Calculated properties

triclinic Al$_4$Se$_3$SH$_4$ in No. 1 was studied in HSE06+D3(BJ) (remark: doubtful: the cell and its end members may not have kept one structure), where its mixing enthalpy with respect to P1 AlSeH and P1 AlSH equals 3.315 meV atom⁻¹.